First-principles data

HgFI [P-4m2] was studied in TPSS, where its computed electronic band gap equals 0.7 eV.
Within PBE, AuAg9In2 intermetallic [Cmmm, #65] is found to have a computed electronic band gap of 0.0 eV.
Ga6SbBi5 [Pmm2, #25] (uniaxial strain ε = +2.4% along [100]) was studied in LDA, where its computed electronic band gap equals 0.0 eV.
Within r²SCAN, the aluminum zirconium niobium oxide AlZr2NbO8 [I-4, #82] (uniaxial strain ε = -3% along [001]) is found to have a computed electronic band gap of 3.3 eV.
Within LDA, the titanium molybdenum silicide TiMo2Si6 [C222, #21] (sheared by +3% between the [010] and [001] axes) is found to have a computed electronic band gap of 0.0 eV.
Measurements on HgS (trigonal) find a band gap of 2.0 eV (approximate value). Within rev-vdW-DF2, mercury(II) sulfide [Cmcm, #63] is found to have a computed electronic band gap of 0.0 eV.
Within PBE, the magnesium cadmium zinc sulfide Mg2Cd4ZnS7 [R-3m, #166] (+2% (0001) biaxial strain) is found to have a computed electronic band gap of 0.5 eV.
Within r²SCAN, the gallium vanadium carbide GaVC2 [P63mc, #186] is found to have a computed electronic band gap of 0.5 eV.